Calculated properties

Calculations on the (116) surface plane of HfCo<sub>2</sub>B<sub>2</sub> (space group #139) (non-spin-polarized) with r2SCAN yield a workfunction of 4.21 eV.
Calculations on the (131) surface plane of Ti<sub>4</sub>Ta<sub>2</sub>Nb<sub>5</sub> (space group #2) with r2SCAN yield a workfunction of 3.51 eV.
With r2SCAN+rVV10, we obtain for the (110) surface plane of SrAg<sub>2</sub>Bi<sub>2</sub> (space group #129) a workfunction of 3.97 eV.
Calculations on the (301) surface plane of CrPd<sub>8</sub> (space group #139) with r2SCAN yield a workfunction of 5.06 eV.
Calculations on the (211) surface of NbRu (space group P4/mmm) with r2SCAN yield a workfunction of 3.97 eV.
Calculations on the (100) surface plane of TiGe (space group #198) with r2SCAN yield a workfunction of 4.55 eV.
Calculations on a (201)-oriented tetragonal NdRh₂P₂ surface (space group P4/nmm, no. 129) with r2SCAN yield a workfunction of 3.42 eV.
Calculations on the (001) surface plane of B31 nickel monosilicide (non-spin-polarized) with r2SCAN yield a workfunction of 4.51 eV. Measurements on NiSi (Pnma) find a work function of 4.84 eV (approximate value).
With r2SCAN, we obtain for the (001) surface plane of CaMnFeGe<sub>2</sub> (space group #119) a workfunction of 2.68 eV.
Calculations on the (331) surface plane of L21 Co<sub>2</sub>ZrAl with r2SCAN yield a workfunction of 3.72 eV.
Calculations on the (100) surface plane of CaPt<sub>4</sub>Ga<sub>2</sub> (space group #136) with PBEsol yield a workfunction of 3.75 eV.
Calculations on the (201) surface of Y2MgGe2 (space group P4/mbm) with PBEsol yield a workfunction of 3.76 eV.